Simulation summary

The reaction [C5H7O2]* + Hf(NO3)4 → NO3* + [C5H7O2]Hf(NO3)3 at a full inhibitor layer of acetylacetone (enol) (bound by Hacac + NH2* → C5H7O2* + NH3; 3.4 per nm²) on a-Si3N4 with an areal density of 4.3 per nm² for NH2 and 4.3 per nm² for NH (1.16 nm² cell, gas at 10 Pa) was studied in transition-state theory on optB88-vdW//r2SCAN+rVV10 (remark: not checked against measurements; a higher saddle may lie on the way; from a constrained structure, not a true saddle; its edge-sharing tetrahedra may be unusually reactive; one patch of a glass that a learned potential made; the slab has a lower form; with estimated vibrations), where its Arrhenius activation energy at 250 °C, relative to the adsorbed state equals 4.32 eV, its log10 of the surface reaction rate constant relative to the adsorbed state, k in s⁻¹, T = 250 °C equals -28.5, its log10 of the backward rate constant (s⁻¹) at 250 °C equals -20.3 and its log10 of the reaction probability at 250 °C equals -33.5. The reaction O-H* + HfCl4 → O-HfCl3* + HCl at a full inhibitor layer of (dimethylamino)trimethylsilane (bound by SiMe3(NMe2) + H* → SiC3H9* + C2H7N; 2.5 per nm²), less one molecule per cell, on amorphous HfO2 with 6.7 OH/nm² (1.19 nm² cell, gas at 10 Pa) was studied in transition-state theory on ωB97M-V//r2SCAN+rVV10 (remark: not checked against measurements; from a constrained structure, not a true saddle; one patch of a glass that a learned potential made; the products lie above the transition state; with estimated vibrations), where its Arrhenius activation energy at 250 °C, relative to the adsorbed state equals 1.68 eV, its log10 of the surface reaction rate constant relative to the adsorbed state, k in s⁻¹, T = 250 °C equals -3.1 and its log10 of the reaction probability at 250 °C equals 0.0. The reaction BuSH → SBu* + H* (by S-H scission, opening one of the surface's Si-O bonds; BuSH = butanethiol) on methylated amorphous SiO2 with 2.8 Si-CH3/nm² and 1.4 OH/nm² (model of SiOCH) (1.45 nm² cell, gas at 10 Pa) was studied in transition-state theory on rev-vdW-DF2//r2SCAN+rVV10 (remark: this method missed its lab check on sticking probabilities; one patch of a glass that a learned potential made; the slab may have a lower form), where its Arrhenius activation energy at 250 °C, relative to the adsorbed state equals 1.37 eV, its log10 of the surface reaction rate constant relative to the adsorbed state, k in s⁻¹, T = 250 °C equals -1.6, its log10 of the backward rate constant (s⁻¹) at 250 °C equals 5.1 and its log10 of the site-normalised forward rate (s⁻¹) at 250 °C, reverse step neglected equals -8.1. The reaction Ru(EtCp)2 → C14H17Ru* + H* (by C-H scission; Ru(EtCp)2 = bis(ethylcyclopentadienyl)ruthenium) at a full inhibitor layer of HCOOH (bound by HCOOH → CHO2* + ½ H2; 6.7 per nm²) on bare Cu(111) (1.48 nm² cell, gas at 10 Pa) was studied in transition-state theory on rev-vdW-DF2//r2SCAN+rVV10 (remark: not checked against measurements; an unconfirmed saddle; the inhibitors move aside, over an unknown barrier; with estimated vibrations), where its Arrhenius activation energy at 250 °C, relative to the adsorbed state equals 2.48 eV, its log10 of the surface reaction rate constant relative to the adsorbed state, k in s⁻¹, T = 250 °C equals -10.0, its log10 of the backward rate constant (s⁻¹) at 250 °C equals 5.1 and its log10 of the reaction probability at 250 °C equals -21.2. Within transition-state theory on ωB97M-V//r2SCAN+rVV10, the reaction C2H5O* + H2 → C2H6O + H* at a full inhibitor layer of iodoethane (bound by EtI + H* → C2H5* + HI; 4.5 per nm²) on amorphous Al2O3 with 7.2 OH/nm² (1.11 nm² cell, gas at 10 Pa) (remark: r2SCAN+rVV10 missed its lab check on layers' densities and losses; a lower path may exist; one patch of a glass that a learned potential made; the slab has a lower form) is found to have an Arrhenius activation energy at 250 °C, relative to the adsorbed state of 1.85 eV, a log10 of the surface reaction rate constant relative to the adsorbed state, k in s⁻¹, T = 250 °C of -7.8, a log10 of the backward rate constant (s⁻¹) at 250 °C of 12.0 and a log10 of the reaction probability at 250 °C of -20.4. Within transition-state theory on rev-vdW-DF2//r2SCAN+rVV10, the reaction Hf(NEtMe)4 → C12H31HfN4* + H* (by C-H scission; Hf(NEtMe)4 = tetrakis(ethylmethylamido)hafnium) at a full inhibitor layer of 3-hexyne (bound by hexyne → C6H9* + ½ H2; 3.4 per nm²) on clean W(110) (1.48 nm² cell, gas at 10 Pa) (remark: not checked against measurements; with estimated vibrations) is found to have an Arrhenius activation energy at 250 °C, relative to the adsorbed state of 1.97 eV, a log10 of the surface reaction rate constant relative to the adsorbed state, k in s⁻¹, T = 250 °C of -9.5, a log10 of the backward rate constant (s⁻¹) at 250 °C of 5.8 and a log10 of the reaction probability at 250 °C of -24.1. Within transition-state theory on r2SCAN+rVV10, the reaction Ru(EtCp)2 → C14H17Ru* + H* (by C-H scission; Ru(EtCp)2 = bis(ethylcyclopentadienyl)ruthenium) at a full inhibitor layer of butylphosphonic acid (bound by BuPO3H2 → PC4H10O3* + ½ H2; 5.7 per nm²), less one molecule per cell, on clean Ru(0001) (1.57 nm² cell, gas at 10 Pa) (remark: not checked against measurements; the reference layer relaxed to a lower form; with estimated vibrations) is found to have an Arrhenius activation energy at 250 °C, relative to the adsorbed state of 1.78 eV, a log10 of the first-order pre-exponential factor for reaction of the adsorbed species in s⁻¹ at 250 °C of 12.8, a log10 of the surface reaction rate constant relative to the adsorbed state, k in s⁻¹, T = 250 °C of -4.3, a log10 of the backward rate constant (s⁻¹) at 250 °C of 12.8 and a log10 of the reaction probability at 250 °C of -17.0. Within transition-state theory on rev-vdW-DF2//r2SCAN+rVV10, the reaction O-H* + Hf(NMe2)4 → O-Hf(NMe2)3* + HNMe2 (Hf(NMe2)4 = tetrakis(dimethylamido)hafnium) at a full inhibitor layer of trimethoxy(propyl)silane (bound by Si(nPr)(OMe)3 + H* → SiC5H13O2* + CH4O; 1.8 per nm²) on O-covered TiN(111) (1 ML O in the sites the next N layer would occupy), 1/3 of the O carrying H (1.62 nm² cell, gas at 10 Pa) (remark: not checked against measurements; an unconfirmed saddle; with estimated vibrations) is found to have an Arrhenius activation energy at 250 °C, relative to the adsorbed state of 2.72 eV, a log10 of the surface reaction rate constant relative to the adsorbed state, k in s⁻¹, T = 250 °C of -16.3 and a log10 of the reaction probability at 250 °C of -28.8.